yttrium silver fluoride (YAgF<sub>4</sub>) (I4<sub>1</sub>md); r2SCAN; ab-plane hole mass: 15 m₀; hole effective mass along c: 11 m₀
perovskite barium zirconium trisulfide; r2SCAN+rVV10; hole effective mass along [010]: 1.5 m₀; hole effective mass along c: 1.8 m₀; hole effective mass along [100]: 1.8 m₀